tetragonal Hf-Ni-Pd compound Hf₂Ni₂Pd [P4/mbm, #127], (110) slab, without spin polarization
functional: r²SCAN
γ_surf: 2.11 J/m^2

ThSi2 [I41/amd], (112) surface
functional: r²SCAN
γ_surf: 0.92 J/m^2

rhombohedral yttrium molybdenum selenide (YMo₆Se₈) [R-3, #148], (21-31) slab
functional: r²SCAN
remark: perhaps lowered by a distortion
γ_surf: 0.51 J/m^2

trigonal BaY₆Si₃B₆O₂₄F₂ [P3m1, #156], (11-20) slab
functional: r²SCAN
γ_surf: 2.35 J/m^2